compound	symmetry	method	remark	net magnetic moment μ [μB/atom]
Ta₃WO	P4/mmm	DFT (r2SCAN)	-	0.00
YCu₂	Imma	DFT (PBEsol)	-	0.00
ZnIr₂Se₄	Fd3̄m	r2SCAN+rVV10	-	0.00
TiW5Re4	R-3m	DFT (r2SCAN)	-	0.00
NbSiO₄	I4₁/amd	hybrid DFT (HSE06)	-	0.00
TbSb₂ (terbium diantimonide)	Cmce	r2SCAN+rVV10	4f moments left out	0.00
GaWSe3	P3	r2SCAN+rVV10	-	0.00
CaV₂O₄	P2₁	r2SCAN+U	-	0.00